heavily cadmium-doped InAlP2 (P-4m2) with 12.5% aluminum-site substitution (1.4×10²¹ cm⁻³) (periodically doped ordered alloy, neutral impurities, r2SCAN cell parameters from before doping, excluding SOC) was studied in TASK on r2SCAN geometries (remark: not checked against measurements; the band is ill-defined at some k-points; the mass is rough, as the band is strongly mixed), where its Fermi-surface band velocity as a fraction of the undoped band's, corrected for folding by the dopant superlattice equals 1.02.